Calculated properties

Q: What does TASK give for a C vacancy near the interface of SiO2 on 4H-SiC(1-100) (4H-SiC region, 5.6 Å from interface no. 1, 4 Si in the site's first coordination shell) (remark: one site in one model; shallow levels aren't counted)?
A: The stable charge state q at E_F = E_V (4H-SiC) is 2 e and the most stable charge state when E_F lies at the CBM of 4H-SiC is -4 e.